Computed values

When La2PtGe3 (space group Fmmm, #69) is calculated with r2SCAN, the density is 8.22 g/cm^3.
We ran r2SCAN on Rh2PtGa2 (space group P-3m1, #164) and found that its mean Bader basin volume V_Bader of Rh is 17.6 Å3, its mean Bader basin volume V_Bader of Pt is 19.5 Å3 and its mean Bader basin volume V_Bader of Ga is 10.7 Å3.